crystal & case & method & remark & result \\
\hline
amorphous SiO2 with 4.1 OH per nm² & NH3 adsorbed on a full inhibitor layer of bis(dimethylamino)dimethylsilane (bound by SiMe2(NMe2)2 + H* → SiC4H12N* + C2H7N; 2.1 per nm²), 1.45 nm² cell, gas at 10 Pa & transition-state theory on rev-vdW-DF2//r2SCAN+rVV10 & r2SCAN+rVV10 missed its lab check on layers' densities and losses; one patch of a glass that a learned potential made; the slab has a lower form & log10 of the equilibrium fractional coverage by the intact molecule, ignoring reactions (250 °C) -8.7 \\
clean (110) surface of molybdenum & MoO2Cl2 adsorbed on a full inhibitor layer of benzaldehyde (bound by benzaldehyde → C7H5O* + ½ H2; 2.0 per nm²), less one molecule per cell,, surface cell area 1.54 nm², p = 10 Pa & transition-state theory on optB88-vdW//r2SCAN+rVV10 & not checked against measurements; with estimated vibrations & log10 of the equilibrium fractional coverage by the intact molecule, ignoring reactions (400 °C) 0.0 \\
amorphous Al2O3 with 7.2 OH per nm² & tetrakis(dimethylamido)hafnium adsorbed on a full inhibitor layer of ethanol (bound by EtOH + OH* → C2H5O* + H2O; 5.4 per nm²), 1.11 nm² cell, gas at 10 Pa & transition-state theory on ωB97M-V//r2SCAN+rVV10 & not checked against measurements; one patch of a glass that a learned potential made; the slab has a lower form; with estimated vibrations & log10 of the equilibrium fractional coverage by the intact molecule, ignoring reactions (250 °C) -7.1 \\
clean (0001) surface of ruthenium & HfI4 adsorbed on a full inhibitor layer of 3-hexyne (bound by hexyne → C6H9* + ½ H2; 3.2 per nm²), surface cell area 1.57 nm², p = 10 Pa & transition-state theory on rev-vdW-DF2//r2SCAN+rVV10 & not checked against measurements; with estimated vibrations & log10 of the equilibrium fractional coverage by the intact molecule, ignoring reactions (250 °C) -10.0 \\
amorphous Si3N4 with 4.3 NH2 and 4.3 NH per nm² & 1,2,4-triazole adsorbed, 1.16 nm² cell, gas at 10 Pa & transition-state theory on rev-vdW-DF2//r2SCAN+rVV10 & not checked against measurements; one patch of a glass that a learned potential made; the slab has a lower form & log10 of the equilibrium fractional coverage by the intact molecule, ignoring reactions (250 °C) -3.9 \\
bare W(110) & MoOF4 adsorbed, 1.13 nm² cell, gas at 10 Pa & transition-state theory on optB88-vdW//r2SCAN+rVV10 & not checked against measurements; the adsorbed molecule has a nearly broken bond & log10 of the equilibrium fractional coverage by the intact molecule, ignoring reactions (250 °C) 0.0 \\
amorphous HfO2 surface with an OH density of 6.7 nm⁻² & HfCl4 adsorbed on a full inhibitor layer of pyrrole (bound by pyrrole + OH* → C4H4N* + H2O; 3.3 per nm²), surface cell area 1.19 nm², p = 10 Pa & transition-state theory on rev-vdW-DF2//r2SCAN+rVV10 & not checked against measurements; one patch of a glass that a learned potential made; with estimated vibrations & log10 of the equilibrium fractional coverage by the intact molecule, ignoring reactions (250 °C) -6.5 \\
clean (100) surface of TiN & tricarbonyl(trimethylenemethane)ruthenium adsorbed on a full inhibitor layer of trimethoxy(propyl)silane (bound by Si(nPr)(OMe)3 → SiC5H13O2* + CH3O*; 1.7 per nm²), less one molecule per cell,, surface cell area 1.78 nm², p = 10 Pa & transition-state theory on rev-vdW-DF2//r2SCAN+rVV10 & not checked against measurements; with estimated vibrations & log10 of the equilibrium fractional coverage by the intact molecule, ignoring reactions (250 °C) -3.8 \\
hydroxylated monoclinic ZrO2(-111) with 4.5 bridging OH nm⁻² & H2O adsorbed on a full inhibitor layer of bis(dimethylamino)dimethylsilane (bound by SiMe2(NMe2)2 + H* → SiC4H12N* + C2H7N; 2.3 per nm²), surface cell area 1.33 nm², p = 10 Pa & transition-state theory on rev-vdW-DF2//r2SCAN+rVV10 & r2SCAN+rVV10 missed its lab check on layers' densities and losses & log10 of the equilibrium fractional coverage by the intact molecule, ignoring reactions (250 °C) -4.3 \\
amorphous TiO2 surface with an OH density of 4.1 nm⁻² & MoCl5 adsorbed on a full inhibitor layer of bis(dimethylamino)dimethylsilane (bound by SiMe2(NMe2)2 + H* → SiC4H12N* + C2H7N; 2.0 per nm²), surface cell area 1.46 nm², p = 10 Pa & transition-state theory on HSE06-D3(BJ)//r2SCAN+rVV10 & not checked against measurements; its electronic state is in doubt; one patch of a glass that a learned potential made; the adsorbed precursor is ionized, so this holds only at about one per cell; with estimated vibrations & log10 of the equilibrium fractional coverage by the intact molecule, ignoring reactions (400 °C) -7.0 \\